{"formula": "HfNbTi3C5(110)", "sg": "I4mm, no. 107", "case": "6.6 Å thick film", "xc": "r2SCAN+D3(BJ)-ATM+SOC", "remark": "doubtful: it includes the strain energy of another functional's geometry", "surface energy [J/m²]": 1.92}
{"formula": "Ba7Sr4Ca(10-10)", "sg": "P-3m1, no. 164", "case": "11.7 Å thick film", "xc": "HSE03", "remark": "doubtful: it includes the strain energy of another functional's geometry", "surface energy [J/m²]": 0.37}
{"formula": "Ti2MoPd", "sg": "Fm-3m, no. 225", "case": "point defect Pd_Ti[0], 32 atoms/cell", "xc": "DFT (r2SCAN)", "mean outward shift of the defect site's first shell of neighbours [Å]": 0.034, "largest shift of a host atom [Å]": 0.067}
{"formula": "Cs2CdAsH(100)", "sg": "P21/m, no. 11", "case": "7.2 Å thick film", "xc": "DFT (r2SCAN)", "distance between the film's outermost nuclei [Å]": 4.740, "shortest distance between two atoms [Å]": 1.871}